Calculated properties

adsorbed SiH$_{2}$I on the mixed Ru/Si-terminated (110) surface of CsCl-type RuSi with a precoverage of 14.4 Si atoms per nm², 0.97 nm² cell by rev-vdW-DF2 (remark: the surface itself rearranges) => shortest bond from adsorbate Si to surface Si 2.35 Å, Si-H bond length within the adsorbate 1.50 Å, Si-I bond length within the adsorbate 2.49 Å
SiH3SiH2SiH2 adsorbed on Si-terminated PtSi(011) (axes b < a < c) precovered with 3.8 CH2CHCH2 per nm², 1.58 nm² cell by rev-vdW-DF2 => shortest bond from adsorbate Si to surface Si 2.37 Å, longest Si-H bond length within the adsorbate 1.50 Å, Si-Si bond length within the adsorbate 2.35 Å
SiH$_{3}$SiH$_{2}$ adsorbed on Br-precovered (7.4 nm⁻²) Si-terminated Mo$_{3}$Si(110), 1.35 nm² cell by rev-vdW-DF2 (remark: the layer rearranges into a higher form than its reference, and a lower one may exist; an adsorbed state may be short-lived) => shortest bond from adsorbate Si to surface Si 2.33 Å, shortest bond from adsorbate Si to surface Mo 2.79 Å, shortest bond from adsorbate H to surface Mo 1.89 Å, longest Si-H bond length within the adsorbate 1.61 Å, Si-Si bond length within the adsorbate 2.36 Å
SiH3SiHSiH3 adsorbed on Si-terminated tetragonal MoSi2(112) precovered with 3.6 (Cp) per nm², 1.65 nm² cell by rev-vdW-DF2 (remark: the layer rearranges into a higher form than its reference, and a lower one may exist; the search may have missed a lower arrangement of the layer) => shortest bond from adsorbate Si to surface Si 2.41 Å, longest Si-H bond length within the adsorbate 1.52 Å, longest Si-Si bond length within the adsorbate 2.37 Å
cyclo[CH(SiH)CHCHCHCH](ads) on HfSi(210) (Si-terminated, axis convention b < c < a) by rev-vdW-DF2 => shortest bond from adsorbate Si to surface Si 2.34 Å, shortest bond from adsorbate Si to surface Hf 2.62 Å, shortest bond from adsorbate H to surface Hf 2.17 Å, shortest bond from adsorbate C to surface Hf 2.80 Å, Si-H bond length within the adsorbate 1.62 Å, Si-C bond length within the adsorbate 1.98 Å